Simulation summary

Within DFT (LDA), ZnSnS<sub>3</sub> in R-3, rhombohedral is found to have a harmonic mean of the directional hole effective masses of 0.524 m0.